Within rev-vdW-DF2, Rh(acac)(cod) adsorbed on Rh(111) precovered with 7.6 O per nm² (1.57 nm² cell, acac: acetylacetonate, cod: 1,5-cyclooctadiene) (remark: the layer rearranges into a higher form than its reference, and a lower one may exist; the layer has a lower arrangement that the search missed; the search may have missed a lower arrangement of the layer) is found to have a d_min(Rh_ads-Rh_surf) of 3.07 angstrom, a shortest C–Rh bond length between adsorbate and surface of 2.18 angstrom, a shortest O–Rh bond length between adsorbate and surface of 2.22 angstrom, a max. C-C bond length (adsorbate) of 1.54 angstrom, a maximum C-O bond length within the adsorbate of 1.29 angstrom and a r(Rh–O) within the adsorbate of 2.23 angstrom.